First-principles data

hexagonal CaCuP in #194, substitutional zinc impurity at the copper site, 1 out of 8 by DFT (PBE) (remark: doubtful) -> density of electronic states g(E) within roughly 0.4 eV on either side of the Fermi level 0.230 states/eV per atom
trigonal W2C in #162, substitutional chlorine impurity at the carbon site (site 1 of 2), 1 out of 9 by LAK -> density of electronic states g(E) within roughly 0.4 eV on either side of the Fermi level 0.502 states/eV per atom
monoclinic ZrMo3Te8 in #6 by DFT-LDA -> density of electronic states g(E) within roughly 0.4 eV on either side of the Fermi level 0.526 states/eV per atom
tetragonal Ge3Sn in #115, substitutional aluminum impurity at the germanium site (next to 4 Ge), 4.17% Al doping by DFT-LDA (remark: doubtful: the k-mesh, or the interpolation on it, may be too coarse) -> density of electronic states g(E) within roughly 0.4 eV on either side of the Fermi level 0.169 states/eV per atom
alpha-Fe2O3 in #167, substitutional phosphorus impurity at the oxygen site, 8.33% P doping by r2SCAN meta-GGA -> density of electronic states g(E) within roughly 0.4 eV on either side of the Fermi level 0.344 states/eV per atom, spin polarisation near the Fermi level -58.52 %, cell spin magnetic moment 30.9 Bohr magnetons, maximum site-projected spin moment 4.117 Bohr magnetons
Se3S5 in I4/mmm by DFT (PBEsol) -> density of electronic states g(E) within roughly 0.4 eV on either side of the Fermi level 0.523 states/eV per atom
triclinic NbWMo2S8 in #1, neutral hydrogen in an interstitial position, supercell of 24 atoms by DFT (PBE) (remark: doubtful) -> density of electronic states g(E) within roughly 0.4 eV on either side of the Fermi level 0.138 states/eV per atom
tetragonal Ti2IrCo in #123 by DFT (PBE) -> density of electronic states g(E) within roughly 0.4 eV on either side of the Fermi level 0.835 states/eV per atom, maximum site-projected spin moment 1.206 Bohr magnetons